- an O vacancy with 2 N in place of 2 O beside it near the interface of amorphous Al2O3 on β-Ga2O3(-201), 1.1 Å into the amorphous Al2O3 from interface 1: HISS (remark: one site in one model; a metastable level in HSE06; the glass itself may hold the carrier; involves a charge at which two N have bonded as N2 or its anion; the defect moves or rebonds away from this site; includes a wider rearrangement of the stack; the same calculation in HSE06 missed its lab check) (+3/+2) charge transition level above the VBM of β-Ga2O3 0.93 eV
- O vacancy defect near the interface of an amorphous SiO2 film with a β-Ga2O3(-201) substrate, site 1.0 Å deep in the β-Ga2O3 layer from interface 1: TASK (remark: one site in one model; the same calculation in HSE06 missed its lab check) (+2/0) charge transition level above the VBM of β-Ga2O3 1.63 eV